DFT results

We ran r²SCAN on r²SCAN+rVV10 geometries on an O atom (bonded to H and C, and to Ir of the surface; donating an H bond to O) of intact adsorbed hexafluoroacetylacetone (enol) on clean Ir(111) (adsorbate coverage of 0.98 per nm²) and found that its Bader charge on O in the ground state is -1.16 e, its atoms-in-molecules (AIM) charge on O with the core vacancy present and its charge counted is -0.77 e and its core-hole-induced increase in the adsorbate's Bader electron count (overestimates CT) is 0.66.
When an In atom (neighbours O at 2.07, 2.12, 2.17 and 2.17 Å; nearest metal Zn at 3.09 Å; 1.96 Å from the defect) at an O vacancy (charge +1; the missing O was bonded to 4 In; nearest metals In at 1.9 Å, In at 2.0 Å, In at 2.5 Å, Zn at 2.9 Å and In at 3.0 Å) in amorphous In-Zn oxide (In:Zn = 1:2) is calculated with LAK on r²SCAN geometries (remark: not checked against measurements; a learned potential made the glass; it may ionize in a larger cell; the isotropic part lacks core polarization; this form is never the stable one in HSE06), the ¹¹⁵In isotropic hyperfine coupling constant is 656 MHz, the smallest-magnitude principal value of the ¹¹⁵In hyperfine tensor is 624 MHz, the principal ¹¹⁵In hyperfine coupling constant of intermediate magnitude is 629 MHz and the largest-magnitude principal value of the ¹¹⁵In hyperfine tensor is 714 MHz.
We ran r²SCAN+rVV10//rev-vdW-DF2 on CO adsorbed on Si/Ti-terminated C54-TiSi2(131) (axes a < b < c) (remark: the same calculation in rev-vdW-DF2 missed its lab check) and found that its binding energy to the surface (negative if bound) is -1.93 eV and its ΔEf (vs. CH4(g), H2O(g), H2(g)) is 1.14 eV.
We ran r²SCAN on the Σ9 (114)[1-10] symmetric tilt grain boundary in diamond-cubic Ge (remark: from thin grains and few k-points, so it can be tenths of an eV off; a lower structure may exist; may depend on the cell's size; the boundary is a wide layer) and found that its E_HOMO − E_VBM,bulk is -0.35 eV and its lowest unoccupied level measured from the bulk CBM is 0.19 eV.
When one impact of a neutral 14.3 eV Xe atom on bare Pt(111) (incident at 45° from the normal, on a line that passes 1.84 Å from Pt at the top and 1.91 Å from Pt at the top, slab at 0 K, depths below the host's highest atom, negative above it) is calculated with r²SCAN molecular dynamics (remark: one trajectory, not a mean), the depth of the projectile at t = 251.2 fs is -4.39 Å.
When the product complex (PC) for the abstraction RuOF4(g) + SiCl3(g) → RuOF3(g) + SiCl3F(g) (2S+1 = 2) is calculated with ωB97M-V//ωB97X-D3(BJ) (remark: not checked against measurements), the relative enthalpy at 298 K (vs. separated reactants) is -411.8 kJ/mol.
When gaseous SiI(OMe)3⁻ (doublet, anion of: iodotrimethoxysilane) is calculated with ωB97X-D3(BJ) (remark: the ion is at best metastable), the widest O–Si–O angle is 105 degrees.
When an In atom (bonded to 5 O; 3.97 Å from the defect) at an O vacancy holding two H (charge +2; as one H on metal and a hydroxyl; the missing O was bonded to 3 In; nearest metals In at 2.0 Å, In at 2.3 Å, In at 2.6 Å, In at 2.9 Å and In at 3.3 Å) in amorphous In-Ga-Zn oxide (In:Ga:Zn = 5:1:6) is calculated with LAK on r²SCAN geometries (remark: such values missed their lab check, which had only other elements; a learned potential made the glass), the QCC C_Q for In-115 is 156 MHz.
We ran CCSD(T)//ωB97X-D3(BJ) on the gas-phase dissociative ionization e⁻ + AlMe2(OAc) → AlMe(OAc)⁺ + CH3 + 2 e⁻ (remark: not checked against measurements) and found that its thermochemical threshold at 0 K is 9.70 eV.
When the reaction N-H* + HfCp(NMe2)3 → N-Hf(C5H5)(NMe2)2* + HNMe2 (HfCp(NMe2)3 = (cyclopentadienyl)tris(dimethylamido)hafnium) at a full inhibitor layer of butyltrihydroxysilane (bound by Si(nBu)(OH)3 + NH2* → SiC4H11O3* + NH3; 3.4 per nm²), less one molecule per cell, on NH2/NH-terminated amorphous Si3N4 (4.3 NH2/nm², 4.3 NH/nm²) (surface cell area 1.16 nm², p = 10 Pa) is calculated with transition-state theory on ωB97M-V//r²SCAN+rVV10 (remark: not checked against measurements; an unconfirmed saddle; its edge-sharing tetrahedra may be unusually reactive; one patch of a glass that a learned potential made; the reference layer relaxed to a lower form; the slab has a lower form; with estimated vibrations), the log10 of the net turnover frequency in s⁻¹ at 150 °C, neglecting competing reactions is -15.3, the log10 of the net turnover frequency in s⁻¹ at 250 °C, neglecting competing reactions is -13.2 and the log10 of the net turnover frequency in s⁻¹ at 350 °C, neglecting competing reactions is -11.8.
When interstitial C in CuAu-ordered GaAlAs2 (P-4m2) (an ordered alloy) is calculated with r²SCAN, the nearest-neighbour C–As distance, charge state +1 is 1.80 Å, the nearest-neighbour C–As distance, charge state 0 is 1.85 Å, the nearest-neighbour C–As distance, charge state -1 is 1.96 Å and the nearest-neighbour C–Ga distance, charge state -2 is 1.96 Å.
We ran r²SCAN ΔSCF on r²SCAN+rVV10 geometries on a C atom (in C9H15Pt; bonded to 3 C and Pt) of the adsorbed product of the step Pt(MeCp)Me3 → C9H15Pt* + H* (Pt(MeCp)Me3 dissociates at a C-H bond of the ring's methyl) on clean Ru(0001) (adsorbate coverage of 0.99 per nm²) (remark: not checked against measurements; the product may have lower forms) and found that its core-level C 1s binding-energy shift (relative to C bonded to 3 C and Pt in gaseous Pt(MeCp)Me3, after adding the adsorbate-free surface's work function) is -0.06 eV, its initial-state part of the C 1s shift (relative to C bonded to 3 C and Pt in gaseous Pt(MeCp)Me3, after adding the adsorbate-free surface's work function) is 2.26 eV and its final-state (screening) part of the C 1s shift (relative to C bonded to 3 C and Pt in gaseous Pt(MeCp)Me3, after adding the adsorbate-free surface's work function) is -2.32 eV.